Within r²SCAN+rVV10, a Si dangling bond (backed by two N and one O) near the interface of Si4O5N2 on Si(001) (1.9 Å into the amorphous Si4O5N2 from interface 1, total charge 0, reaction: Si• + NH3 → Si-NH2 + H) (remark: one path at one site in one model; the bonds that change differ from those named; the released atom ends up bonded, not free; not checked against measurements) is found to have a back-reaction barrier, E$_b$,rev of 1.15 eV. SiCl$_2$I$_2$ on the mixed cobalt/silicon-terminated CoSi (100) surface was studied in r²SCAN+rVV10//rev-vdW-DF2 (remark: the same calculation in rev-vdW-DF2 missed its lab check; an adsorbed state has a lower form, perhaps behind a barrier; the slab's lower magnetic state isn't used), where its surface binding energy of the adsorbate, E$_b$ (negative if bound) equals -1.59 eV and its ΔE$_f$ [HCl(g)/SiH$_4$(g)/HI(g)/H$_2$(g) reference] equals -4.58 eV. Within LDA, antipolar orthorhombic (Pbca) ZrO2 with Y on 6.25% of the cation sites and compensating vacancies on 1.56% of the O sites (clamped to the polar phase's (001) plane at -3% biaxial strain, in its own lowest orientation, one quasi-random Zr30Y2O63 cell) (remark: not checked against measurements) is found to have a relative energy with respect to the ferroelectric Pca2_1 film of -80.8 meV per formula unit. Within PW6B95-D3(BJ)//ωB97X-D3(BJ), the gas-phase ligand exchange Cu(iPr-amd) + BH3 → CuH + BH2N(C(CH3)(NCH(CH3)2))(CH(CH3)2) (iPr-amd: N,N'-diisopropylacetamidinate) (remark: not checked against measurements) is found to have a singlet TS enthalpy at 298 K with respect to the isolated reactants (step 2 of 2) of -220.5 kJ mol⁻¹. Within HSE, Sb-doped puckered GeSe monolayer, Sb on the Ge sublattice, free-standing (remark: a lower bound, as the guest's own compounds aren't counted; not checked against measurements) is found to have a formation enthalpy of the neutral defect in the Ge-rich limit, with the Sb chemical potential set by solid Sb of 0.98 eV and a formation enthalpy of the neutral defect in the Se-rich limit, with the Sb chemical potential set by solid Sb of 0.62 eV. An O atom (neighbours In at 2.08 Å (which has 5 O), In at 2.11 Å (6 O), In at 2.16 Å (6 O)) in amorphous multicomponent oxide with In, Ga and Zn cations in a mole ratio of 10:1:1 (defect-free, quenched sample 2, 1 eV broadening, energy scale calibrated to ZnO's measured peak) was studied in r²SCAN with half a core hole (remark: not checked against measurements; a learned potential made the glass), where its X-ray absorption cross-section σ at O K-edge peak 1 of 2 equals 0.99 Mb and its X-ray absorption cross-section σ at the 2nd of 2 O K-edge peaks equals 1.01 Mb. Ba on Ga's site in beta-Ga2O3 (C2/m) (on the 4i site with 4 O neighbours at a mean 1.85 Å, with the pure elements as reservoirs) was studied in rev-vdW-DF2 with HSE06 band edges (remark: not converged with the cell's size; not checked against measurements), where its energy of defect formation with the Fermi level at the gap centre equals 2.98 eV and its most stable charge state with the Fermi level at midgap equals -1 e. Within ωB97M-V//ωB97X-D3(BJ), an intermediate formed when BCl$_3$ undergoes gas-phase ligand exchange with BH$_3$ to yield BHCl$_2$ and BH$_2$Cl (singlet, with both the old and the new bonds) (remark: not checked against measurements) is found to have a relative enthalpy ΔH at 298 K (isolated reactants taken as zero) of -38.1 kJ mol⁻¹. a freestanding ZrO$_2$ membrane with (100) faces and 6 cation layers, derived from the polar oIII polymorph (Pca2_1) (polar axis c, with 2 × (O replaced by 2 F) on each face per 26 Å² cell) was studied in r²SCAN+rVV10 (remark: not checked against measurements; the k-mesh can miss a band edge), where its ionisation potential averaged over the two faces equals 9.48 eV, its electron affinity averaged over both surfaces equals 4.94 eV and its theoretical VBM–CBM gap (counting any surface states) equals 4.54 eV. the antipolar Pbca phase of HfO$_2$ with 6.25% Ce substitution on the cation sublattice (clamped to the polar phase's (111) plane at -3% biaxial strain, in its own lowest orientation, one quasi-random Hf30Ce2O64 cell) was studied in LDA (remark: not checked against measurements), where its relative energy with respect to the ferroelectric Pca2_1 film equals -14.8 meV per formula unit. The reaction In(CH3COO)3* + 3 H* (on O) → In vacancy holding 3 H + In(CH3COO)3(g) at a top In atom (originally bonded to 5 O) on bare bixbyite In2O3(111) (1.78 nm² cell) was studied in RPBE//r²SCAN+rVV10 (remark: not checked against measurements; a state may be metastable), where its energy change on desorption of the etch product equals 1.02 eV. The reaction O(g) → O(surface) on 4H-SiC(0001), with one H on each top Si atom, after adsorbing 1.0 O per nm² (0.98 nm² cell) was studied in RPBE//r²SCAN+rVV10 (remark: r2SCAN+rVV10 missed its lab check on metals; on the hexagonally stacked one of this polytype's two terraces), where its mean ΔE$_{rxn}$ from zero up to this coverage equals -5.86 eV. Within scalar-relativistic r²SCAN, an isolated pair of neutral Si and Ru atoms (lowest electronic state found) is found to have an energy spacing of the two most stable electronic configurations identified at an interatomic distance of 0.3 Å of 0.84 eV, an energy spacing of the two most stable electronic configurations identified at an interatomic distance of 0.35 Å of 0.52 eV, an energy spacing of the two most stable electronic configurations identified at an interatomic distance of 0.4 Å of 0.05 eV, an energy spacing of the two most stable electronic configurations identified at an interatomic distance of 0.45 Å of 0.18 eV, an energy spacing of the two most stable electronic configurations identified at an interatomic distance of 0.5 Å of 0.16 eV and an energy spacing of the two most stable electronic configurations identified at an interatomic distance of 0.6 Å of 0.45 eV. the reaction SiH2I* → SiHI* + H* on Si-terminated ZrSi2(021) (axes c < a < b) was studied in optB88-vdW//rev-vdW-DF2 (remark: the same calculation in rev-vdW-DF2 missed its lab check), where its forward activation barrier from the adsorbed reactant equals 0.59 eV. a short-circuited metal-insulator-metal stack (metal: Al(111), insulator: wurtzite Al$_{0.67}$Sc$_{0.33}$N(0001)) (8 cation planes thick, ordered alloy with zigzag chains of the rarer cation, fcc Al strained to fit the film, abrupt single-domain model, with 1 N removed and 1 O added for each outermost cation at its top interface, at the top electrode) was studied in PBEsol with a finer k-mesh on r²SCAN+rVV10 geometries (remark: the same calculation in r2SCAN+rVV10 missed its lab check; an electrode reconstructed; carriers spilled into the film in r2SCAN+rVV10, so barriers and fields reflect a pinned band edge, not the interface; includes any change in the interface's bonding), where its electron barrier with polarization pointing away from the electrode minus that with it pointing toward the electrode equals 0.87 eV. Within HSE06 on r²SCAN geometries, an O atom (bonded to 1 In and 2 Ga; 3.98 Å from the defect) at an O vacancy (charge +2; the missing O was bonded to 4 In and 1 Ga; nearest metals Ga at 2.2 Å, In at 2.2 Å, In at 2.4 Å, In at 2.5 Å and In at 2.6 Å) in amorphous In-Ga mixed oxide with a molar In-to-Ga ratio of 3:1 (remark: such values missed their lab check; a learned potential made the glass; includes a lasting rearrangement of the glass) is found to have a C_Q (e²qQ/h) of ¹⁷O of 6.42 MHz. Within r²SCAN, an O atom (bonded to 3 In; to 4 In without the defect; 3.98 Å from the defect) at an O vacancy holding two H (charge 0; as two H on metals; the missing O was bonded to 1 In, 1 Ga and 2 Zn; nearest metals Zn at 1.9 Å, Ga at 1.9 Å, Zn at 2.2 Å, In at 2.8 Å and Ga at 3.4 Å) in amorphous multicomponent oxide with In, Ga and Zn cations in a mole ratio of 3:1:2 (remark: not checked against measurements; a learned potential made the glass; with the core hole its sign may differ) is found to have an initial-state contribution to the O 1s binding energy shift from the average over O atoms in the defect-free film of -0.23 eV and a defect-induced initial-state shift in the O 1s binding energy of the same atom of -0.43 eV. A C atom (in CH3; bonded to 3 H, and to Al of the surface) of reacted AlMe2Cl (split into CH3AlCl (on Al and N) and CH3 (on Al)) on bare AlN(10-10) (coverage 1.08 per nm²) was studied in HSE06 ΔSCF on r²SCAN+rVV10 geometries (remark: its lab check passed, but had no case like this; other products may be lower), where its binding energy E$_b$ of the carbon 1s level with respect to the vacuum level of the surface without adsorbates (calibrated to one measured line) equals 287.48 eV. Within r²SCAN + Boltzmann transport with a constant mean free path, AsLaRh (I4$_1$md) (r2SCAN structure) (remark: this method missed its lab check) is found to have a Hall carrier concentration n$_H$ at 295 K (from the magnitude of the mean R$_H$) of 2.06 ×10²² cm⁻³ and a μ$_{Hall}$/ℓ (T = 295 K, MFP ℓ in nm) of 1.39 cm²/Vs. The reaction [C4H9S]* + Hf(NMe2)4 → NMe2* + [C4H9S]Hf(NMe2)3 (Hf(NMe2)4 = tetrakis(dimethylamido)hafnium) at a full inhibitor layer of butanethiol (bound by BuSH + OH* → C4H9S* + H2O; 5.7 per nm²) on wurtzite CoO(0001) with 5.7 bridging OH per nm² (a model of cobalt's native oxide) (1.40 nm² cell, gas at 10 Pa) was studied in transition-state theory on optB88-vdW//r²SCAN+rVV10 (remark: not checked against measurements; from a constrained structure, not a true saddle; the final products' energy is unknown; this method nearly closes the oxide's gap; with estimated vibrations), where its log10 of the net turnover frequency in s⁻¹ at 150 °C, neglecting competing reactions equals -98.3, its log10 of the net turnover frequency in s⁻¹ at 250 °C, neglecting competing reactions equals -80.5 and its log10 of the net turnover frequency in s⁻¹ at 350 °C, neglecting competing reactions equals -68.4. a Ge dangling bond (backed by three Si) near the interface of SiO2 on relaxed Si0.75Ge0.25(001) (0.5 Å into the Si0.75Ge0.25 from interface 2, total charge +1, reaction: Ge-H + H in a bond of the channel → bare Ge + H2) was studied in HSE (remark: one path at one site in one model; the reactants have a lower arrangement; this method missed its lab check), where its E$_a$ (forward) equals 0.89 eV and its energy difference between final and initial states, E$_f$ − E$_i$ equals 0.11 eV. Within r²SCAN + Landauer transport, an asymmetric tilt grain boundary in fcc Rh with tilt axis [111], θ = 25.9° and GB planes (-9 16 -7)/(-1 1 0) (remark: this method missed its lab check) is found to have a specific resistance of 0.425 fΩ m², a mean electron reflectance with the (-9 16 -7) grain as the incident side of 49.3 %, a mean electron reflectance with the (-1 1 0) grain as the incident side of 49.9 % and a ballistic Landauer conductance per unit area of 1.168 ×10¹⁵ S/m². Within PBE0-D3(BJ)//ωB97X-D3(BJ), the gas-phase dissociative ionization e⁻ + ZnH(vinyl) → Zn(vinyl) + H⁺ + 2 e⁻ (remark: not checked against measurements) is found to have a thermochemical threshold at 0 K of 16.89 eV. the reaction Ir(acac)3* → Ir(CH3C(O)CC(CH3)O)(acac)2* + H* on Ir(111) precovered with 5.0 O per nm² (1.61 nm² cell, acac: acetylacetonate) was studied in harmonic transition-state theory on rev-vdW-DF2 (remark: this method missed its lab check on clean surfaces' barriers; may be too fast, as any rise to the separated fragments isn't counted), where its log10 k$_{fwd}$ (s⁻¹) at 200 °C equals 7.3, its log10 k$_{fwd}$ (s⁻¹) at 300 °C equals 8.3 and its log10 k$_{fwd}$ (s⁻¹) at 400 °C equals 9.0. an intermediate of the gas-phase ligand exchange Ir(acac)(CO)2 + Si2H6 → IrH(CO)2 + CH3C(O)CHC(CH3)OSiH2SiH3 (singlet, whose only reacting bonds are the old Ir-O and the new Ir-H; acac: acetylacetonate) was studied in ωB97X-D3(BJ), where its S − ΣS(free reactants) at 298 K, 1 bar equals -155.3 J/(mol K), its d(Ir–Si) of the additional bond between the reactants equals 2.36 angstrom, its order of the additional iridium-silicon bond between the two reacting species from Mayer analysis equals 0.89 and its sum of Hirshfeld charges on the atoms of the first reactant equals 0.19 e. The reaction O-H* + Ru(cymene)(chd) → O-Ru(chd)(cymene·H)* (Ru(cymene)(chd) = (1,3-cyclohexadiene)(p-cymene)ruthenium) on non-crystalline TiO$_2$ with 4.1 surface OH groups per square nanometer (1.46 nm² cell, gas at 10 Pa) was studied in transition-state theory on r²SCAN+rVV10 (remark: this method missed its lab check on sticking probabilities; a lower path may exist; one patch of a glass that a learned potential made; the product can fall back, so it assumes a further step that takes 1 s; with estimated vibrations), where its log10 of the net turnover frequency in s⁻¹ at 150 °C, neglecting competing reactions equals -7.1, its log10 of the net turnover frequency in s⁻¹ at 250 °C, neglecting competing reactions equals -8.8, its log10 of the net turnover frequency in s⁻¹ at 350 °C, neglecting competing reactions equals -10.0 and its log10 of the net turnover frequency in s⁻¹ at 450 °C, neglecting competing reactions equals -10.8. a Ga vacancy near the interface of Al2O3 on GaN(0001) (6.1 Å into the GaN from interface 1, the Ga face, (0001), of GaN against Al2O3, at a site bonded to 4 N) was studied in HSE (remark: one site in one model; the defect moves or rebonds away from this site; not converged with the cell's size; this method missed its lab check), where its defect level above the GaN VBM for a change of charge from +4 to +3 with atoms frozen in the initial-state geometry equals 1.36 eV, its E$_{rel}$ (q: +4 → +3, after the vertical transition) equals 1.09 eV, its defect level above the GaN VBM for a change of charge from +3 to +4 with atoms frozen in the initial-state geometry equals -0.74 eV, its E$_{rel}$ (q: +3 → +4, after the vertical transition) equals 1.01 eV and its mass-weighted displacement ΔQ between charge states +4 and +3 equals 2.0 amu^½ Å. Within rev-vdW-DF2, O2 adsorbed on Ru(0001) precovered with 1.3 chd per nm² (1.59 nm² cell, chd: 1,3-cyclohexadiene) (remark: an adsorbed state may be short-lived; the search may have missed a lower arrangement of the layer) is found to have a minimum adsorbate–surface O–Ru distance of 1.97 angstrom and an intramolecular O–O bond length of the adsorbed species of 1.44 angstrom. Within transition-state theory on CCSD(T)//PBE0-D3(BJ), the gas-phase reaction Ta(OMe)5 + NH3 → Ta(NH2)(OMe)4 + MeOH (remark: not checked against measurements; the saddle lies below the separated products; the barrier from the reactants' complex may be much higher) is found to have a log10 of the pseudo-first-order rate coefficient (s⁻¹) at 200 °C under 100 Pa of the co-reactant of 0.0, a log10 of the pseudo-first-order rate coefficient (s⁻¹) at 300 °C under 100 Pa of the co-reactant of 0.3 and a log10 of the pseudo-first-order rate coefficient (s⁻¹) at 400 °C under 100 Pa of the co-reactant of 0.6. Within r²SCAN + transition-state theory with r²SCAN vibrations, $\mathrm{V_{Ni}}$ in nickel monosilicide (Pnma) (remark: this method missed its lab check on diffusion in compounds; a lower path may exist) is found to have a log10 of the defect diffusion coefficient along the a axis in cm²/s at 300 °C of -22.3. Within one-shot HSE06 on r²SCAN+rVV10 orbitals and geometries, a free-standing Hf$_{0.5}$Zr$_{0.5}$O$_2$ slab (parent phase: tetragonal P42/nmc, orientation: (101), cation layers: 6) (indexed on a 3.6 × 3.6 × 5.2 Å cell, Hf and Zr in alternate planes, bare, doped with 2 La for Hf and 1 O vacancy per 45 Å² cell, dopants in the middle layers) (remark: not checked against measurements; includes the doped film's leaving its phase) is found to have a La dissolution energy from hexagonal-phase La$_2$O$_3$, with monoclinic HfO$_2$ as by-product of -0.599 eV per La. gas-phase cleavage of the parent ion BBr$_3$(CO)⁺ into the fragment ion BBr$_2$(CO)⁺ and atomic Br was studied in ωB97M-V//ωB97X-D3(BJ) (remark: not checked against measurements), where its dissociation energy D_0 equals 0.71 eV.